Calculated properties

RPA@r²SCAN run on Pt2AlIn2 (space group Cm, no. 8) finished: mixing enthalpy with respect to P-3m1 Pt2In3 and P-3m1 Pt2Al3 = 69.22 meV/atom